First-principles data

r2SCAN with HSE06's shift predicts that Ti–Si–Ta–O glass (25.6 at.% Ti, 4.3 at.% Si, 3 at.% Ta and 67.2 at.% O) (remark: a learned potential made the glass) has a calculated E<sub>g</sub> (Tauc) of 4.11 eV and an optical constant n at 633 nm of 2.268.
r2SCAN+rVV10 gives Hf–Si–O–N glass (19.2 at.% Hf, 19.2 at.% Si, 30.8 at.% O and 30.8 at.% N) (remark: a learned potential made the glass) a density ρ of 6.676 g/cm³, a Young modulus of 154 GPa, a mean coordination of the cations of 4.96, an average bond length d<sub>avg</sub> of 1.963 Å and a ΔE<sub>form</sub> of -2.31 eV atom⁻¹.
r2SCAN+rVV10 gives Hf–Zr–La–O glass (17.6 at.% Hf, 13.2 at.% Zr, 3 at.% La and 66.2 at.% O) (remark: a learned potential made the glass) a density ρ of 7.604 g/cm³, a Young modulus of 135 GPa, a mean coordination of the cations of 6.57, an average bond length d<sub>avg</sub> of 2.160 Å and a ΔE<sub>form</sub> of -3.70 eV atom⁻¹.
r2SCAN+rVV10 predicts that amorphous Zn41Sn32Ga27 oxide (remark: a learned potential made the glass) has a density ρ of 5.879 g/cm³, a Young modulus of 113 GPa, a mean coordination of the cations of 4.89, an average bond length d<sub>avg</sub> of 1.997 Å and a ΔE<sub>form</sub> of -1.76 eV atom⁻¹.
r2SCAN+rVV10 predicts that SbTeSe glass (atomic ratio Sb:Te:Se = 40:25:35) (remark: a learned potential made the glass) has a density ρ of 5.501 g/cm³, a Young modulus of 19.8 GPa, an average coordination number Z of 2.60, an average bond length d<sub>avg</sub> of 2.753 Å and a ΔE<sub>form</sub> of -0.111 eV atom⁻¹.
r2SCAN predicts that Ta–Al–Ba–Y–O glass (17.2 at.% Ta, 6.9 at.% Al, 6.2 at.% Ba, 4.1 at.% Y and 65.6 at.% O) (remark: a learned potential made the glass) has a DC dielectric constant of 15.3.
r2SCAN+rVV10 predicts that Bi–Al–O glass (28 at.% Bi, 12 at.% Al and 60 at.% O) (remark: a learned potential made the glass) has a density ρ of 7.247 g/cm³, a Young modulus of 50.5 GPa, a mean coordination of the cations of 4.74, an average bond length d<sub>avg</sub> of 2.146 Å and a ΔE<sub>form</sub> of -1.86 eV atom⁻¹.
r2SCAN predicts that Ta–Ti–Hf–O glass (16.5 at.% Ta, 11 at.% Ti, 3.1 at.% Hf and 69.4 at.% O) (remark: a learned potential made the glass) has a DC dielectric constant of 22.3.